Simulation summary

According to HSE06+D3, Y2CBr2 (space group R-3m) has an effective mass of electrons of 0.54 m_e.
At the DFT-HSE06 level, an orthorhombic GaAlNP(1 1 0) slab (space group Pmc2_1) (6.1 Å film) shows a theoretical band-gap energy of 3.28 eV.
According to HSEsol, a tetragonal Y5GeTe4(0 0 1) slab (space group I4/m) (9.0 Å film) has a theoretical band-gap energy of 0.00 eV.
At the DFT-HSE06 level, a hexagonal RhAl3(0001) slab (space group P6_3/mmc) (3.9 Å film) (remark: doubtful: it includes the strain energy of another functional's geometry) shows a surface formation energy of 1.76 J/m².
At the DFT-r2SCAN level, orthorhombic Sc5AlN6 (space group Cmmm) shows a theoretical minimum vertical band gap of 0.628 eV.
According to DFT-PBEsol, tetragonal PdAsO4 (space group I4_1md) has a C33 of 468.1 GPa, a C44 of 61.33 GPa, a Poisson's ratio (Voigt–Reuss–Hill average) of 0.375, a longitudinal wave velocity of the polycrystalline aggregate of 6.132 km s⁻¹, a polycrystalline shear wave velocity of 2.744 km s⁻¹ and a Debye characteristic temperature from elastic data of 420.6 K.
According to DFT-r2SCAN, a P dopant on a Te site (P_Te) (2-fold site) in monoclinic Al5Sb3Te3 (space group Pm) (1 in 9) has a length of lattice vector a of 4.269 Å, a lattice parameter b of 12.85 Å, a unit-cell edge length c of 6.169 Å, an average nearest-neighbor distance at the 2-coordinate dopant site of 2.326 Å and a volume change per atom of -1.077 %.
At the DFT-PBEsol level, tetragonal MnInSn (space group P4/mbm) shows a mean atomic volume of 19.2 Å³/atom.
At the DFT-r2SCAN level, the (110) surface of CaYRh2 (space group P4/mmm) (7.1 Å film) shows a density of states N(E) averaged over approximately EF ± 0.2 eV of 0.687 states/eV per atom.
According to vdW-DF2, a tetragonal Ta7Nb(1 0 0) slab (space group I4/mmm) (9.3 Å film) has a WF of 4.98 eV.
According to DFT-r2SCAN, a monoclinic AuAg2Sn4(0 0 1) slab (space group C2/m) (5.5 Å film) has a surface formation energy of 0.50 J/m².
At the DFT-PBEsol level, a cubic strontium hexafluorotitanate(0 0 1) slab (space group Fm-3m) (12.8 Å film) shows a surface formation energy of 0.26 J/m².